Computed values

PBEsol+D3(BJ) run on tetragonal Sn₂In₄Au₃ (100) surface in I4̄m2, No. 119, 9.3 Å thin film finished: work function = 4.34 eV
r2SCAN run on tetragonal ZnSr₂Ba₂ (001) surface in I4/mmm, No. 139, 13.4 Å thin film finished: mean distance to the nearest neighbour = 3.791 Å, distance between the film's outermost nuclei = 10.55 Å, shortest distance between two atoms = 3.521 Å